Calculated properties

At the PBE level, a (0 0 1)-oriented surface of FeNi (P2/m, no. 10) (film 6.2 angstroms in thickness) shows a surface energy of 1.95 J/m².
According to PET-OMat-S (machine-learned potential), a (1 0 0)-oriented surface of InHg2 (I4/mmm, no. 139) (film 3.7 angstroms in thickness) has a surface energy of 0.30 J/m².
At the LDA level, a (1 1 0)-oriented surface of rock-salt potassium fluoride (film 20.6 angstroms in thickness) (remark: doubtful: it includes the strain energy of another functional's geometry) shows a surface energy of 0.55 J/m².
At the CHGNet 0.3.0+D3(BJ) (machine-learned potential) level, a (10-10)-oriented surface of 2H-aluminum monophosphide (film 10.1 angstroms in thickness) shows a surface energy of 0.73 J/m².
At the r2SCAN level, a (0 1 0)-oriented surface of TlBS3 (P2_1/c, no. 14) (film 17.6 angstroms in thickness) shows a surface energy of 0.09 J/m².
At the PBEsol level, a (0001)-oriented surface of Co2Mn (P-3m1, no. 164) (film 17.9 angstroms in thickness) (remark: doubtful) shows a surface energy of 2.56 J/m².
According to non-SCC DFTB (tight binding), a (0 1 0)-oriented surface of SiO2 (silicon(IV) oxide) (Cc, no. 9) (film 4.4 angstroms in thickness) has a surface energy of 0.70 J/m². When SiO2 (phase not stated) is measured, the mean surface energy is 0.307 J/m² (silica).
At the SCAN level, a (0 1 0)-oriented surface of Ga3PAs2 (Imm2, no. 44) (film 11.8 angstroms in thickness) (remark: doubtful: it includes the strain energy of another functional's geometry) shows a surface energy of 0.72 J/m².
According to PBEsol, a (1 0 0)-oriented surface of ordered W0.5Mo0.5 (Cmmm, no. 65) (film 11.1 angstroms in thickness) (remark: doubtful: it includes the strain energy of another functional's geometry) has a surface energy of 4.02 J/m².
According to LAK, the (100) surface of IrSbS (Pmn21) (3.8 Å film) (remark: doubtful: it includes the strain energy of another functional's geometry) has a surface energy of 0.75 J/m².
At the PET-MAD-S 1.6 (machine-learned potential) level, a (0 0 1)-oriented surface of marcasite iron ditelluride (film 3.9 angstroms in thickness) shows a surface energy of 0.79 J/m².
At the PBEsol level, a (1 0 0)-oriented surface of ordered In0.8Ga0.2P0.2As0.8 (I-4m2, no. 119) (film 8.4 angstroms in thickness) shows a surface energy of 0.58 J/m².
At the PET-OMat-S (machine-learned potential) level, a (0 1 0)-oriented surface of Ge2Sc2SeTe4 (Cm, no. 8) (film 8.6 angstroms in thickness) shows a surface energy of 0.18 J/m².
According to optB88-vdW, a (1 0 0)-oriented surface of PdCoGe (P4/nmm, no. 129) (film 8.9 angstroms in thickness) (remark: doubtful: it includes the strain energy of another functional's geometry) has a surface energy of 1.74 J/m².
According to PBEsol, the (100) surface of ZrTi2N3 (C2/m) (19.6 Å film) has a surface energy of 1.27 J/m².
At the r2SCAN level, the (001) surface of rock-salt ZrN (Fm-3m) (6.8 Å film) shows a surface energy of 1.57 J/m².
According to SevenNet-0 (machine-learned potential), a (1 0 1)-oriented surface of NiRu (P4/mmm, no. 123) (film 4.2 angstroms in thickness) has a surface energy of 1.78 J/m².
According to PBEsol, the (001) surface of Li4NF (I41/a) (7.4 Å film) has a surface energy of 0.78 J/m².
At the PET-OMAD-S (machine-learned potential) level, a (11-20)-oriented surface of SnTlRbF6 (P3m1, no. 156) (film 9.3 angstroms in thickness) shows a surface energy of 0.23 J/m².
According to PET-OMat-S (machine-learned potential), the (110) surface of V2MoRu (Fm-3m) (4.2 Å film) has a surface energy of 2.56 J/m².
According to MACE-MPA-0 (machine-learned potential), a (1 1 0)-oriented surface of NbNO (I4_1md, no. 109) (film 5.6 angstroms in thickness) has a surface energy of 1.09 J/m².
At the PBEsol level, a (11-20)-oriented surface of WP (tungsten monophosphide) (P-6m2, no. 187) (film 8.0 angstroms in thickness) shows a surface energy of 2.66 J/m².
At the PBE level, the (110) surface of tetragonal LaC2 (I4/mmm) (8.4 Å film) shows a surface energy of 0.53 J/m².
At the PBEsol+SOC level, a (1 0 0)-oriented surface of Pd2LaGe2 (I4/mmm, no. 139) (film 8.8 angstroms in thickness) (remark: doubtful: it includes the strain energy of another functional's geometry) shows a surface energy of 1.31 J/m².